DFT results

rev-vdW-DF2 gives the band of the Mo-O stretch of O bonded to Mo and Si (mixed with the Si-O stretch of O bonded to Mo and Si; one mode per cell) at the reacting site before the step O-MoCl4* + N2H4 → O-MoCl3(NHNH2)* + HCl (earlier: MoCl5 binds at O-H and loses Cl as HCl) on α-cristobalite SiO2(101) with 4.9 single silanols per nm² (1.6 nm² cell) (remark: such values missed their lab check in r2SCAN+rVV10) a ν̃_harm of 928 cm-1.